Compound	Space group	Theory	Density of states at the Fermi energy including spin-orbit interaction [per eV per atom]
tetragonal PdAuIn<sub>4</sub>	No. 123	DFT (r2SCAN)	0.31